formula, symmetry, case, theory, remark, "Q (V_Nb mechanism, equilibrium, Nb-rich, from the most stable site) [eV]", "activation energy for Nb-vacancy-mediated diffusion at equilibrium under N-rich conditions, referenced to the most stable site [eV]"
Nb2N, P-31m, "dissolved Ag, rich limits set by the pure elements or spontaneous vacancies, ignoring other compounds", PBEsol on r2SCAN geometries, the same calculation in r2SCAN missed its lab check, 6.23, 4.62
N1 Nb1, P6̄m2, "Mo dissolved, rich limits from the elemental reference phases or the onset of spontaneous vacancy formation, neglecting secondary compound phases", optB86b-vdW on r2SCAN geometries, the same calculation in r2SCAN missed its lab check, 6.85, 4.18